Simulation summary

HSE06 gives the (11-20) facet of LiNbO3-type LiReO3 (thickness t = 7.6 Å) a mean density of states in a window of roughly ±0.2 eV centred on EF of 0.188 states/eV per atom.

r2SCAN predicts that the (11-20) facet of rhombohedral Zr2AlC (space group R-3m) (thickness t = 9.9 Å) has a mean density of states in a window of roughly ±0.2 eV centred on EF of 0.660 states/eV per atom.